{"formula": "NiSi2/ZnO/NiSi2 stack in short circuit ((0001)-oriented wurtzite film, Si-terminated (111) electrodes)", "case": "8-cation-layer film, CaF2-type NiSi2 strained to the film lattice, abrupt monodomain model", "xc": "PBEsol with a finer k-mesh on r2SCAN+rVV10 geometries", "remark": "the same calculation in HSE06 missed its lab check; carriers spilled into the film in r2SCAN+rVV10, so barriers and fields reflect a pinned band edge, not the interface", "Φ_n (P pointing away from the interface) [eV]": -0.65, "E_C − E_F at the interface that the polarisation points towards [eV]": -0.19, "hole barrier height for polarization directed away from the interface [eV]": 1.36, "p-type Schottky barrier with polarisation pointing towards the interface [eV]": 0.89}
{"formula": "short-circuited Al(111)/ZrO2(111)/Al(111) capacitor with the film in the ferroelectric Pca2_1 phase", "case": "6 cation monolayers, single-domain state, abrupt contacts to face-centred cubic Al strained onto the film, P defined relative to centrosymmetric cubic fluorite", "xc": "LDA on r2SCAN+rVV10 geometries", "remark": "the same calculation in HSE06 missed its lab check", "Φ_n (P pointing away from the interface) [eV]": 0.62, "E_C − E_F at the interface that the polarisation points towards [eV]": 0.74, "hole barrier height for polarization directed away from the interface [eV]": 3.18, "p-type Schottky barrier with polarisation pointing towards the interface [eV]": 3.06}
{"formula": "ferroelectric o-phase (Pca21) Hf0.5Zr0.5O2 (001) layer between two grounded Ti-terminated TiN (111) contacts", "case": "8 cation planes thick, ordered alloy, rock-salt TiN strained to fit the film, abrupt single-domain model, polarization counted from cubic fluorite, with Ti in place of all the outermost cations at its top interface, polarized toward the top interface", "xc": "TASK on r2SCAN+rVV10 geometries", "remark": "the same calculation in HSE06 missed its lab check; sensitive to spin; the film became distorted at an interface", "Φ_n (P pointing away from the interface) [eV]": 1.14, "E_C − E_F at the interface that the polarisation points towards [eV]": 0.68, "hole barrier height for polarization directed away from the interface [eV]": 4.20, "p-type Schottky barrier with polarisation pointing towards the interface [eV]": 4.65}
{"formula": "short-circuited Al/KNbO3/Al heterostructure (tetragonal P4mm film, all layers (001)-oriented)", "case": "16 cation planes thick, ending in NbO2 below and KO above, fcc Al strained to fit the film, abrupt single-domain model, polarized away from the top interface", "xc": "RPBE on r2SCAN+rVV10 geometries", "remark": "the same calculation in HSE06 missed its lab check; an electrode reconstructed; sensitive to the k-mesh; carriers spilled into the film in r2SCAN+rVV10, so barriers and fields reflect a pinned band edge, not the interface", "Φ_n (P pointing away from the interface) [eV]": -0.07, "E_C − E_F at the interface that the polarisation points towards [eV]": -0.45, "hole barrier height for polarization directed away from the interface [eV]": 1.71, "p-type Schottky barrier with polarisation pointing towards the interface [eV]": 2.09}
{"formula": "NbN/AlN/NbN stack in short circuit ((0001)-oriented wurtzite film, Nb-terminated (111) electrodes)", "case": "8 cation layers, mismatch taken up by straining the rock-salt NbN, abrupt interfaces, no domain walls", "xc": "RPBE on r2SCAN+rVV10 geometries", "remark": "the same calculation in HSE06 missed its lab check; an electrode reconstructed", "Φ_n (P pointing away from the interface) [eV]": 2.39, "E_C − E_F at the interface that the polarisation points towards [eV]": 1.92, "hole barrier height for polarization directed away from the interface [eV]": 1.93, "p-type Schottky barrier with polarisation pointing towards the interface [eV]": 2.40}
{"formula": "short-circuited SrIrO3/BaTiO3/SrIrO3 (001) capacitor with a tetragonal P4mm film and SrO-terminated electrodes", "case": "single-domain TiO2-terminated slab, 17 cation layers thick, cubic perovskite SrIrO3 constrained to the slab's in-plane lattice, abrupt contacts", "xc": "RPBE on r2SCAN+rVV10 geometries", "remark": "the same calculation in HSE06 missed its lab check; a band edge may be pinned at the Fermi level", "Φ_n (P pointing away from the interface) [eV]": 0.84, "E_C − E_F at the interface that the polarisation points towards [eV]": 0.26, "hole barrier height for polarization directed away from the interface [eV]": 1.05, "p-type Schottky barrier with polarisation pointing towards the interface [eV]": 1.64}
{"formula": "Pt(111)/w-Al0.67Sc0.33N(0001)/Pt(111) capacitor in short circuit", "case": "8 cation planes thick, ordered alloy with zigzag chains of the rarer cation, fcc Pt strained to fit the film, abrupt single-domain model, with 1/3 N removed for each outermost cation at its top interface, polarized away from the top interface", "xc": "TASK on r2SCAN+rVV10 geometries", "remark": "the same calculation in HSE06 missed its lab check", "Φ_n (P pointing away from the interface) [eV]": 2.06, "E_C − E_F at the interface that the polarisation points towards [eV]": 2.73, "hole barrier height for polarization directed away from the interface [eV]": 1.95, "p-type Schottky barrier with polarisation pointing towards the interface [eV]": 1.28}
{"formula": "ferroelectric Pca2_1 HfO2(001) film sandwiched between Hf(0001) electrodes under short-circuit conditions", "case": "8 cation layers thick, hcp Hf strained to match the film, abrupt interfaces, single domain, polarization relative to cubic fluorite", "xc": "HSE06 band edges on the r2SCAN+rVV10 line-up", "remark": "this method missed its lab check; the electrode is strained by up to 5.6%", "Φ_n (P pointing away from the interface) [eV]": 1.67, "E_C − E_F at the interface that the polarisation points towards [eV]": 2.10, "hole barrier height for polarization directed away from the interface [eV]": 4.49, "p-type Schottky barrier with polarisation pointing towards the interface [eV]": 4.06}
{"formula": "a shorted capacitor of wurtzite GaN (0001) between Zr-ended ZrB2(0001) electrodes", "case": "8 cation planes thick, AlB2-type ZrB2 strained to fit the film, abrupt single-domain model", "xc": "r2SCAN+rVV10", "remark": "the same calculation in HSE06 missed its lab check; carriers spilled into the film in r2SCAN+rVV10, so barriers and fields reflect a pinned band edge, not the interface; in GaN, electron barriers came out too high and hole barriers too low", "Φ_n (P pointing away from the interface) [eV]": -1.05, "E_C − E_F at the interface that the polarisation points towards [eV]": 0.62, "hole barrier height for polarization directed away from the interface [eV]": 3.33, "p-type Schottky barrier with polarisation pointing towards the interface [eV]": 1.66}
{"formula": "ferroelectric Pca2_1 Hf0.5Zr0.5O2(111) film sandwiched between Ru(0001) electrodes under short-circuit conditions", "case": "6 cation planes thick, ordered alloy, at +1% biaxial strain, hcp Ru strained to fit the film, abrupt single-domain model, polarization counted from cubic fluorite", "xc": "r2SCAN+rVV10", "remark": "the same calculation in HSE06 missed its lab check", "Φ_n (P pointing away from the interface) [eV]": 1.83, "E_C − E_F at the interface that the polarisation points towards [eV]": 2.02, "hole barrier height for polarization directed away from the interface [eV]": 2.72, "p-type Schottky barrier with polarisation pointing towards the interface [eV]": 2.52}
{"formula": "a shorted capacitor of polar (Pca21) HfO2 (001) between N-ended VN(111) electrodes", "case": "8 cation planes thick, rock-salt VN strained to fit the film, abrupt single-domain model, polarization counted from cubic fluorite", "xc": "LDA on r2SCAN+rVV10 geometries", "remark": "the same calculation in HSE06 missed its lab check; an electrode reconstructed", "Φ_n (P pointing away from the interface) [eV]": 2.20, "E_C − E_F at the interface that the polarisation points towards [eV]": 3.61, "hole barrier height for polarization directed away from the interface [eV]": 2.21, "p-type Schottky barrier with polarisation pointing towards the interface [eV]": 0.80}
{"formula": "short-circuited capacitor of tetragonal P4mm PbTiO3(001) with TiN(001) electrodes", "case": "17 cation planes thick, ending in PbO, rock-salt TiN strained to fit the film, abrupt single-domain model", "xc": "HSE06 band edges on the r2SCAN+rVV10 line-up", "remark": "this method missed its lab check; the electrode is strained by up to 8.1%; carriers spilled into the film in r2SCAN+rVV10, so barriers and fields reflect a pinned band edge, not the interface", "Φ_n (P pointing away from the interface) [eV]": 0.36, "E_C − E_F at the interface that the polarisation points towards [eV]": 0.42, "hole barrier height for polarization directed away from the interface [eV]": 2.58, "p-type Schottky barrier with polarisation pointing towards the interface [eV]": 2.52}
{"formula": "Cr(110)/w-AlN(0001)/Cr(110) capacitor in short circuit", "case": "single-domain slab with 8 cation planes, bcc chromium strained to fit it, atomically abrupt interfaces", "xc": "LDA on r2SCAN+rVV10 geometries", "remark": "the same calculation in HSE06 missed its lab check", "Φ_n (P pointing away from the interface) [eV]": 1.84, "E_C − E_F at the interface that the polarisation points towards [eV]": 2.55, "hole barrier height for polarization directed away from the interface [eV]": 2.50, "p-type Schottky barrier with polarisation pointing towards the interface [eV]": 1.80}
{"formula": "a shorted capacitor of wurtzite AlN (0001) between Mo-ended MoN(0001) electrodes", "case": "8 cation planes thick, NiAs-type MoN strained to fit the film, abrupt single-domain model", "xc": "HSE06 band edges on the r2SCAN+rVV10 line-up", "remark": "this method missed its lab check", "Φ_n (P pointing away from the interface) [eV]": 2.56, "E_C − E_F at the interface that the polarisation points towards [eV]": 3.20, "hole barrier height for polarization directed away from the interface [eV]": 3.13, "p-type Schottky barrier with polarisation pointing towards the interface [eV]": 2.48}
{"formula": "short-circuited Al/PbZr0.5Ti0.5O3/Al heterostructure (tetragonal P4mm film, all layers (001)-oriented)", "case": "17 cation planes thick, ending in PbO, ordered alloy, fcc Al strained to fit the film, abrupt single-domain model", "xc": "HSE06 band edges on the r2SCAN+rVV10 line-up", "remark": "this method missed its lab check; an electrode reconstructed", "Φ_n (P pointing away from the interface) [eV]": 1.43, "E_C − E_F at the interface that the polarisation points towards [eV]": 0.72, "hole barrier height for polarization directed away from the interface [eV]": 2.11, "p-type Schottky barrier with polarisation pointing towards the interface [eV]": 2.82}
{"formula": "ferroelectric Pca2_1 Hf0.5Zr0.5O2(001) film sandwiched between Mo(110) electrodes under short-circuit conditions", "case": "monodomain layer 8 cation planes thick, ordered cation sublattice, abrupt junctions, bcc Mo strained to be commensurate with the layer, P measured from cubic fluorite, N-rich upper interface (1/2 extra per outermost cation), polarized toward it", "xc": "LDA on r2SCAN+rVV10 geometries", "remark": "the same calculation in HSE06 missed its lab check", "Φ_n (P pointing away from the interface) [eV]": 1.35, "E_C − E_F at the interface that the polarisation points towards [eV]": 1.30, "hole barrier height for polarization directed away from the interface [eV]": 2.65, "p-type Schottky barrier with polarisation pointing towards the interface [eV]": 2.70}
{"formula": "(0001)-oriented wurtzite AlN between short-circuited (110)-oriented WSi2 electrodes", "case": "8 cation planes thick, tetragonal WSi2 strained to fit the film, abrupt single-domain model", "xc": "LDA on r2SCAN+rVV10 geometries", "remark": "the same calculation in HSE06 missed its lab check; an electrode reconstructed", "Φ_n (P pointing away from the interface) [eV]": 2.30, "E_C − E_F at the interface that the polarisation points towards [eV]": 2.58, "hole barrier height for polarization directed away from the interface [eV]": 2.03, "p-type Schottky barrier with polarisation pointing towards the interface [eV]": 1.74}
{"formula": "a shorted capacitor of polar (Pca21) Hf0.5Zr0.5O2 (001) between RhAl(110) electrodes", "case": "8 cation planes thick, ordered alloy, CsCl-type RhAl strained to fit the film, abrupt single-domain model, polarization counted from cubic fluorite", "xc": "PBEsol with a finer k-mesh on r2SCAN+rVV10 geometries", "remark": "the same calculation in HSE06 missed its lab check", "Φ_n (P pointing away from the interface) [eV]": 1.40, "E_C − E_F at the interface that the polarisation points towards [eV]": 1.73, "hole barrier height for polarization directed away from the interface [eV]": 2.65, "p-type Schottky barrier with polarisation pointing towards the interface [eV]": 2.33}
{"formula": "wurtzite-phase AlN (0001) layer between two grounded Ti-terminated TiB2 (0001) contacts", "case": "8 cation layers thick, AlB2-type TiB2 strained to match the film, abrupt interfaces, single domain", "xc": "self-consistent HSE06 on r2SCAN+rVV10 geometries", "remark": "the same calculation in HSE06 missed its lab check; a hybrid is unreliable in the metal", "Φ_n (P pointing away from the interface) [eV]": 0.88, "E_C − E_F at the interface that the polarisation points towards [eV]": 2.86, "hole barrier height for polarization directed away from the interface [eV]": 4.84, "p-type Schottky barrier with polarisation pointing towards the interface [eV]": 2.86}
{"formula": "NbN/Al0.67Sc0.33N/NbN stack in short circuit ((0001)-oriented wurtzite film, Nb-terminated (111) electrodes)", "case": "8-cation-layer film, minority cations ordered in zigzag chains, NaCl-type NbN electrodes strained to the film's lattice, monodomain, sharp interfaces", "xc": "r2SCAN+rVV10", "remark": "the same calculation in HSE06 missed its lab check; the electrode is strained by up to 5.0%", "Φ_n (P pointing away from the interface) [eV]": 0.97, "E_C − E_F at the interface that the polarisation points towards [eV]": 0.36, "hole barrier height for polarization directed away from the interface [eV]": 2.14, "p-type Schottky barrier with polarisation pointing towards the interface [eV]": 2.76}
{"formula": "TaN/Al0.75Sc0.25N/TaN stack in short circuit ((0001)-oriented wurtzite film, N-terminated (111) electrodes)", "case": "8-cation-layer film, minority cations ordered in zigzag chains, NaCl-type TaN electrodes strained to the film's lattice, monodomain, sharp interfaces", "xc": "r2SCAN+rVV10", "remark": "the same calculation in HSE06 missed its lab check; an electrode reconstructed", "Φ_n (P pointing away from the interface) [eV]": 1.75, "E_C − E_F at the interface that the polarisation points towards [eV]": 2.21, "hole barrier height for polarization directed away from the interface [eV]": 2.50, "p-type Schottky barrier with polarisation pointing towards the interface [eV]": 2.04}
{"formula": "TaN/Al0.67Sc0.33N/TaN stack in short circuit ((0001)-oriented wurtzite film, N-terminated (111) electrodes)", "case": "8-cation-layer film, minority cations ordered in zigzag chains, NaCl-type TaN electrodes strained to the film's lattice, monodomain, sharp interfaces", "xc": "LDA on r2SCAN+rVV10 geometries", "remark": "the same calculation in HSE06 missed its lab check; the electrode is strained by up to 5.4%; an electrode reconstructed", "Φ_n (P pointing away from the interface) [eV]": 1.12, "E_C − E_F at the interface that the polarisation points towards [eV]": 1.05, "hole barrier height for polarization directed away from the interface [eV]": 1.68, "p-type Schottky barrier with polarisation pointing towards the interface [eV]": 1.75}
{"formula": "ferroelectric Pca2_1 Hf0.5Zr0.5O2(001) film sandwiched between Al(111) electrodes under short-circuit conditions", "case": "film thickness 8 cation planes, chemically ordered alloy, face-centered cubic aluminum strained in-plane to match the film, atomically sharp interfaces, single-domain state, P measured from cubic fluorite", "xc": "HSE06 band edges on the r2SCAN+rVV10 line-up", "remark": "this method missed its lab check; the electrode is strained by up to 6.9%", "Φ_n (P pointing away from the interface) [eV]": 1.90, "E_C − E_F at the interface that the polarisation points towards [eV]": 1.92, "hole barrier height for polarization directed away from the interface [eV]": 3.84, "p-type Schottky barrier with polarisation pointing towards the interface [eV]": 3.82}
{"formula": "polar o-phase (Pca21) ZrO2(001) with RhAl(110) top and bottom contacts shorted together", "case": "t_FE = 8 cation layers, RhAl (CsCl type) strained to the FE, abrupt interfaces, single domain, P referenced to Fm-3m fluorite", "xc": "r2SCAN+rVV10", "remark": "the same calculation in HSE06 missed its lab check", "Φ_n (P pointing away from the interface) [eV]": 1.64, "E_C − E_F at the interface that the polarisation points towards [eV]": 1.88, "hole barrier height for polarization directed away from the interface [eV]": 2.77, "p-type Schottky barrier with polarisation pointing towards the interface [eV]": 2.53}